crystal, case, method, remark, thermochemical onset at 0 K [eV]
gas-phase dissociative ionization e⁻ + AlMe2(OMe) → AlMe2 + OCH3⁺ (rearranged) + 2 e⁻, -, CCSD(T)//ωB97X-D3(BJ), not checked against measurements, 12.23
"dissociative electron ionisation of an isolated TaF₃Cl₂ molecule into TaF₂Cl₂⁺, atomic fluorine and 2 outgoing electrons", -, B2GP-PLYP-D3(BJ)//ωB97X-D3(BJ), not checked against measurements, 13.05
gas-phase dissociative electron attachment e⁻ + GeMe3(NSi2H6) → GeMe3 + NSi2H6⁻, -, r²SCAN-D4//ωB97X-D3(BJ), not checked against measurements, 1.03
gas-phase dissociative ionization e⁻ + NsBu2 → CH3CH2CH(CH3)N⁺ (rearranged) + CH3CHCH2CH3 + 2 e⁻, parent molecule: di-sec-butylaminyl radical, r²SCAN-D4//ωB97X-D3(BJ), not checked against measurements, 9.01
gas-phase dissociative ionization e⁻ + ZrCl2(OMe) → ZrCl(OMe)⁺ + Cl + 2 e⁻, -, PBE0-D3(BJ)//ωB97X-D3(BJ), not checked against measurements, 11.76
the gas-phase dissociative ionization e⁻ + H2O2 → HO2⁺ + H + 2 e⁻, parent molecule: hydrogen peroxide, ωB97M-V//ωB97X-D3(BJ), -, 14.81
electron-impact dissociative attachment of IrF₂Cl gas forming IrF₂ and Cl⁻, -, r²SCAN-D4//ωB97X-D3(BJ), not checked against measurements, -0.53
the gas-phase dissociative electron attachment e⁻ + AlMe(NH3) → Al(NH3)⁻ (as loosely held pieces) + CH3, -, PBE0-D3(BJ)//ωB97X-D3(BJ), not checked against measurements, 2.66